Formula	Symmetry	Case	Method	Remark	Initial-state La 3d BE shift vs. pristine bulk (one atom, 2.0 Å from defect center) [eV]	Initial-state La 3d BE shift vs. pristine bulk (one atom, 2.4 Å from defect center) [eV]	Initial-state La 3d BE shift vs. pristine bulk (one atom, 2.9 Å from defect center) [eV]	Initial-state La 3d BE shift vs. pristine bulk (one atom, 3.5 Å from defect center) [eV]	Initial-state La 3d BE shift vs. pristine bulk (one atom, 3.7 Å from defect center) [eV]	Initial-state La 3d BE shift vs. pristine bulk (one atom, 3.9 Å from defect center) [eV]
hexagonal La2O3	P-3m1	Ge on La's site next to a vacancy of O, charge +3, on the O site with 6 La at 2.73 Å and the O site with 4 La at 2.37 to 2.45 Å	DFT-r2SCAN	such values missed their lab check, which had only other elements	0.28	0.40	0.20	0.34	0.58	0.56